SnGeBi4Te8 in No. 12, two-dimensional crystal, 1 layer; rev-vdW-DF2; computed electronic band gap 0.70 eV
Ga5PAs2Sb2 in No. 44; RPBE+D3 (remark: doubtful: it includes the strain energy of another functional's geometry); E_f -0.28 eV atom⁻¹
CuInPI in R3m, (11-20) surface, 18.6 Å film; DFT-LDA; mean nearest-neighbor separation 2.354 Å; separation of the film's two opposite outermost atomic planes 17.21 Å; minimum nearest-neighbour distance 2.168 Å
InGaAlN3 in No. 8, substitutional sulfur impurity at the nitrogen site (next to 3 Ga and 3 In), under +1.5% of biaxial strain in the (11-20) plane, 8.33% S; r²SCAN+D3(BJ); computed maximum gap around the Fermi energy 0.774 eV; computed gap between the highest occupied and lowest unoccupied levels 0.000 eV